Simulation summary

Th4Rh12Ga intermetallic in Im-3m, no. 229 | r²SCAN | net spin moment 0.0 μB/atom
NaPtGe3 (sodium platinum germanide) in I4mm, no. 107 | r²SCAN | net spin moment 0.0 μB/atom
Sb3SeS3 in P-1, no. 2 | r2SCAN+rVV10 | net spin moment 0.0 μB/atom
lanthanum orthoantimonate in P2_1/c, no. 14 | r²SCAN | net spin moment 0.0 μB/atom
CaIrSn intermetallic in Pnma, no. 62 | r2SCAN+rVV10 | net spin moment 0.0 μB/atom
Fe7Ni in Im-3m | r²SCAN | net spin moment 2.5 μB/atom
gallium orthoarsenate in P2/c, no. 13 | r²SCAN | net spin moment 0.0 μB/atom
aluminium tantalate in C2/m, no. 12 | r²SCAN | net spin moment 0.0 μB/atom
Ba3Lu2O6 (barium lutetium oxide) in I4/mmm, no. 139 | r²SCAN | net spin moment 0.0 μB/atom
Ca2LaCu6 intermetallic in Imma, no. 74 | r²SCAN | net spin moment 0.0 μB/atom
CaCu5-type lanthanum pentanickel | r²SCAN | net spin moment 0.3 μB/atom
TiAu2 intermetallic in I4/mmm, no. 139 | r²SCAN | net spin moment 0.0 μB/atom